First-principles data

Calculations on C8H6N2O2Se4 (P-1) with r2SCAN+D3(BJ) (remark: doubtful) yield a conduction-band effective mass of 0.70 m_e.
Calculations on Bi4As2Se3 (P-3m1) with LDA (VWN) (remark: doubtful: the gap is so narrow that the bands may be inverted) yield a conduction-band effective mass of 0.08 m_e.
With DFT-r2SCAN, we obtain for CsAgS3 (C2/c) a conduction-band effective mass of 0.52 m_e.
With DFT-PBEsol, we obtain for Be3Zn4S5Se2 (R3m) (sheared by +2.25% between the [1-100] and [0001] axes) a conduction-band effective mass of 0.23 m_e.
With r2SCAN+rVV10, we obtain for GeBi2Te4 (R-3m) (-3.6% uniaxial deformation along [11-20], cell otherwise fixed) a conduction-band effective mass of 0.16 m_e.
Calculations on C18H4I4N4S4 (P-1) (under 6 GPa pressure) with DFT (LDA) (remark: doubtful) yield a conduction-band effective mass of 0.67 m_e.
Calculations on C16H6F4N2O2 (P2_1/c) (under 4 GPa pressure) with DFT (LDA) yield a conduction-band effective mass of 3.69 m_e.
Calculations on Li2CdSiSe2Te2 (Fmm2) with DFT-PBEsol (remark: doubtful) yield a conduction-band effective mass of 0.24 m_e.
Calculations on CaHF (Pmmn) with LAK yield a conduction-band effective mass of 0.68 m_e.
With DFT-r2SCAN, we obtain for LuBiC3N6 (R3) (-2% biaxial strain in the (0001) plane) a conduction-band effective mass of 1.06 m_e.
With mBJ, we obtain for ordered Cd0.2Hg0.2Zn0.6Se (Imm2) a conduction-band effective mass of 0.17 m_e.
With DFT-PBEsol, we obtain for Ba3HfTi2O9 (Amm2) (-2.25% biaxial strain in the (010) plane, other dimensions held) a conduction-band effective mass of 1.35 m_e.
Calculations on Cu3AsSe3 (R3c) with DFT-PBEsol (remark: doubtful: the gap is so narrow that the bands may be inverted) yield a conduction-band effective mass of 0.34 m_e.
With DFT-PBEsol, we obtain for Al5As3Se3 (Pmm2) (under 0.5 GPa pressure) a conduction-band effective mass of 0.30 m_e.
With DFT-r2SCAN, we obtain for K2CaCd2Te4 (C2/m) a conduction-band effective mass of 0.25 m_e.
Calculations on 21R-SiC (sheared by +4.5% between the [1-100] and [11-20] axes) with DFT-r2SCAN yield a conduction-band effective mass of 0.43 m_e. In the lab, unstrained SiC (phase not stated) shows an electron mass of 0.6 m_e.
With LDA (VWN), we obtain for Rn (P6_3/mmc) a conduction-band effective mass of 0.36 m_e.
Calculations on Pd3Sb2S8 (P-3m1) with HSE06+D3(BJ) yield a conduction-band effective mass of 0.36 m_e.
With rMS-RPBEl, we obtain for K2SI3Br3 (Fmm2) (biaxially strained by +0.8% in the (001) plane) a conduction-band effective mass of 0.33 m_e.
With r2SCAN+D3(BJ)-ATM, we obtain for C4H10N2O4 (Pccn) a conduction-band effective mass of 2.95 m_e.
Calculations on Rb3TaTe4 (I-43m) (biaxially strained by +2.4% in the (001) plane) with DFT-PBEsol yield a conduction-band effective mass of 0.78 m_e.
Calculations on MgZrTe2 (P6_3/mmc) (under 1 GPa pressure) with DFT (LDA) (remark: doubtful: the gap is so narrow that the bands may be inverted) yield a conduction-band effective mass of 0.57 m_e.
Calculations on C16H12O2Se9 (P-1) with rVV10 (remark: doubtful) yield a conduction-band effective mass of 6.55 m_e.
With PBEsol+D3, we obtain for C2H9N4Te4P (Cc) (under 2.5 GPa pressure) a conduction-band effective mass of 1.16 m_e.